* SnGeSi<sub>4</sub>O<sub>12</sub> (No. 21): MACE-MPA-0 (machine-learned potential) (remark: doubtful: the cell and its end members may not have kept one structure) energy of mixing from GeSi2O6 and SnSi2O6 in the C222 structure 1.586 meV/atom